Simulation summary

## hexagonal DyCd2 (space group #191), (11-20) slab, t_film = 4.9 Å
r²SCAN results
remark: doubtful
near-Fermi-level density of states (DOS, window half-width ≈ 0.2 eV): 1.477 states/eV per atom

## tetragonal UBi2 (space group #129), (100) slab, t_film = 4.4 Å
PBEsol+SOC results
remark: not the ground state
near-Fermi-level density of states (DOS, window half-width ≈ 0.2 eV): 2.317 states/eV per atom
maximum local spin moment: 1.689 Bohr magnetons
largest magnitude of the atomic orbital moment μL: 3.082 Bohr magnetons